{"formula": "tetragonal Fe4STe3", "sg": "P4mm, #99", "case": "biaxial ε∥ = +1.5%, (001) plane", "xc": "PBEsol+DMFT", "largest persistent d-electron local moment in the paramagnet [Bohr magnetons]": 1.791, "max. d-shell μ_inst [Bohr magnetons]": 2.341, "mass enhancement factor": 3.668}
{"formula": "hexagonal Y3CoZn2Al3", "sg": "P-62m, #189", "xc": "PBEsol+DMFT", "largest persistent d-electron local moment in the paramagnet [Bohr magnetons]": 0.256, "max. d-shell μ_inst [Bohr magnetons]": 1.416, "mass enhancement factor": 1.109}
{"formula": "orthorhombic MnCo4Ga3", "sg": "Pmmm, #47", "case": "biaxial ε∥ = +1.6%, (100) plane", "xc": "PBEsol+DMFT", "largest persistent d-electron local moment in the paramagnet [Bohr magnetons]": 3.400, "max. d-shell μ_inst [Bohr magnetons]": 3.591}
{"formula": "RuMn3Ag2", "sg": "Pm", "xc": "PBEsol+DMFT", "largest persistent d-electron local moment in the paramagnet [Bohr magnetons]": 3.610, "max. d-shell μ_inst [Bohr magnetons]": 3.752}